DFT-LDA gives the (100) facet of monoclinic GaPt2Zr2 (C2/c) (17.7 Å thick layer) a work function of 3.67 eV. r2SCAN meta-GGA gives a (001)-cut slab of Al (aluminum) (approximately 12 Å thick, with Nb on the outermost Al sites) a density of states within about 0.2 eV of the Fermi level of 0.824 states/eV per atom. HSE06 hybrid DFT gives orthorhombic Ga2CuAu2 (Fmm2) a computed band gap of 0.00 eV. HSE06 hybrid DFT predicts that In2SnGeTe4 (P2/m) has a density of states within about 0.4 eV of the Fermi level of 0.352 states/eV per atom. DFT (PBEsol) predicts that monoclinic Al4PtRh2 (C2/m) has a volume of 14.7 Å³ per atom. BLYP+D3(BJ) gives hexagonal LaFI2 (P6_3/mmc) a hole mass (harmonic mean over directions) of 0.583 m_e, a shear modulus (Hill average) of 19.45 GPa, a Young's modulus (Hill average) of 49.48 GPa, an elastic constant C11 of 80.37 GPa and an elastic constant C12 of 37.11 GPa. r²SCAN+D3(BJ)-ATM gives the (010) facet of monoclinic LaBa3O4 (C2/m) (7.5 Å thick layer) a work function of 2.81 eV. HSE06 hybrid DFT gives tetragonal AlGa2Ni3 (P4/mmm) a computed band gap of 0.00 eV. r2SCAN meta-GGA predicts that the (101) facet of tetragonal AgTi2 (I4/mmm) (11.3 Å thick layer) has a surface energy of 2.04 J/m². HSE06 hybrid DFT predicts that the (110) facet of tetragonal NiK2O2 (I4/mmm) (11.1 Å thick layer) has a net magnetic moment of 0.40 μB per atom. r2SCAN meta-GGA gives a neutral Rh vacancy in RhCo2Al3 (P4/mmm) (24-atom cell, from the pure elements) (remark: doubtful) a formation energy of 2.48 eV. HSE06 hybrid DFT predicts that a neutral carbon-site vacancy (V(C)) (site 4 of 7) in monoclinic Sn2Si6C7Ge (Cm) (supercell of 32 atoms) has a density of states within about 0.4 eV of the Fermi level of 0.086 states/eV per atom.